Computed values

Formula & Space group & System & Functional & Remark & Result & expt. \\
\hline
Ga3PAs2 & P63mc & - & PET-OMat-S+D3(BJ) (machine-learned potential) & - & formation energy -0.31 eV per atom & - \\
2H-zinc(II) selenide & - & - & r2SCAN & - & calculated electronic band gap 2.13 eV & band gap = 2.83 eV (wurtzite) \\
CoPdSi4 & R-3m & - & PET-OMat-S (machine-learned potential) & - & average volume per atom 14.5 A^3/atom & - \\
Cs4PbCl6 & R-3c & -1.6% biaxial strain in the (11-20) plane & PBE & doubtful & hole effective mass mh* harmonically averaged over directions 4.785 m₀ & - \\
TiZr2HfO8 & I-4 & - & PBEsol & - & a 5.010 Å; cell parameter along the c axis 10.36 Å; density 6.855 g/cc; average distance from each atom to its closest neighbor 1.973 Å & - \\
InGaNBi & P3m1 & +2.25% shear strain between [11-20] and [1-100] & rev-vdW-DF2 & - & average distance from each atom to its closest neighbor 2.247 Å; shortest Ga nearest-neighbour distance 1.927 Å; first-shell Ga bond distance (max.) 1.927 Å & - \\
HgZn3Te4 & P3m1 & +1.5% biaxial strain in the (11-20) plane & PBEsol & - & ΔE vs. the undeformed cell 3.076 meV per atom; average in-plane normal stress (+ tensile, − compressive) 1.276 GPa & - \\
Al3Ga3In2N8 & Cm & - & LDA & - & electron effective mass m* 0.17 m₀ & - \\
Fe2RuBiO6 & R3 & - & PBE & - & average volume per atom 11.9 A^3/atom & - \\
t-tellurium & - & (0001) plane strained biaxially by +1.6%, remaining dimensions unchanged & PET-MAD-S 1.6+D3(BJ) (machine-learned potential) & - & wavenumber of the lowest-lying optical phonon at the Brillouin zone centre (negative if imaginary) 85.15 cm^-1 & - \\
ZnCu6Ge & P-6m2 & [0001] axis strained uniaxially by -1% & PET-OMAD-S (machine-learned potential) & - & ΔE vs. the undeformed cell 0.654 meV per atom; stress along the uniaxial loading direction (positive for tension) -1.794 GPa & - \\
SnCs2GeBr3Cl3 & Pmmm & (001) in-plane biaxial strain of +3% & PBEsol & - & first-shell Cl bond distance (max.) 2.821 Å; out-of-plane strain normal to (001) -0.968 % & - \\